{"compound": "TaWN", "space_group": "P3m1", "system": "neutral N interstitial, 27-atom cell", "method": "MGGAC", "DOS within ~0.4 eV of EF [states/eV per atom]": 0.562}
{"compound": "TaSn₂S₂Se₄", "space_group": "P3m1", "method": "HSE06+D3(BJ)", "DOS within ~0.4 eV of EF [states/eV per atom]": 0.177}
{"compound": "HfAuCu₄", "space_group": "F-43m", "method": "GGA-PBEsol", "DOS within ~0.4 eV of EF [states/eV per atom]": 0.434}
{"compound": "ZrPtSe₂Te₂", "space_group": "P-3m1", "system": "Se_Te⁰ center, calculated in a cell of 24 atoms", "method": "r²SCAN-L", "DOS within ~0.4 eV of EF [states/eV per atom]": 0.298}
{"compound": "K₂NaZnF₆", "space_group": "I4/m", "system": "Al_Zn center, 1/4 substitution", "method": "GGA-PBEsol", "DOS within ~0.4 eV of EF [states/eV per atom]": 0.540}
{"compound": "Mg₃Y₂Cu", "space_group": "R-3m", "method": "GGA-PBEsol", "DOS within ~0.4 eV of EF [states/eV per atom]": 0.958}
{"compound": "LaCoGe3", "space_group": "I4mm", "system": "In substituting for Ge (5-fold site), 1 in 15", "method": "HSE06", "DOS within ~0.4 eV of EF [states/eV per atom]": 0.278}
{"compound": "Pt4CuAl7", "space_group": "R3m", "system": "neutral Pt vacancy (site 3 of 4), 48-atom cell", "method": "r²SCAN", "DOS within ~0.4 eV of EF [states/eV per atom]": 0.366}